interstitial-type H defect near the boundary of non-crystalline Al2O3 on non-crystalline InGaZn4O7, 3.9 Å from interface 2 in a-InGaZn4O7, bonded to 1 O for q = +1 and to 1 In + 1 Zn for q = -1
functional: r2SCAN meta-GGA
remark: one site in one model; includes a wider rearrangement of the stack; its depth differs with its charge; the same calculation in HSE06 missed its lab check
effective correlation energy U for defect charge q = 0: -3.15 eV

wurtzite AlN [P63mc], Si on N's site, charge +2, spin 3/2, about C3v symmetry, nucleus: Si with 4 Al at 2.39 to 2.42 Å, part of the defect and with the most spin
functional: DD-PBE0 on HSE06 geometries
remark: the isotropic part lacks core polarization
isotropic hyperfine constant a(²⁹Si): -28.5 MHz
anisotropic part b of the silicon-29 hyperfine interaction (where A∥ = a + 2b): 0.66 MHz

cleavage of iodine from surface-bound WOI2, with WOI and I both staying adsorbed, on tetragonal WSi2(112) terminated by silicon
functional: harmonic transition-state theory on rev-vdW-DF2
remark: this method missed its lab check on barriers; no saddle, as the path falls straight to the products
common logarithm of the rate constant of the back reaction in s⁻¹ per site, at 300 °C and unit coverages: 7.5

dissociation step *Rh(CH2CHCH)(CO)2 → *Rh(CO)2 + *CH2CHCH on O/Rh(111) with 9.9 O atoms per nm² already on the surface, simulation cell of 1.01 nm² in the surface plane
functional: rev-vdW-DF2
remark: the layer rearranges into a higher form than its reference, and a lower one may exist; the search may have missed a lower arrangement of the layer
TS Rh···C distance (bond cleavage): 3.20 Å
TS imaginary mode frequency with a frozen slab (absolute value): 120 cm⁻¹
net charge on the adsorbate at the saddle point (Bader partitioning): 0.12 e
ΔZPE‡ (forward): -0.09 eV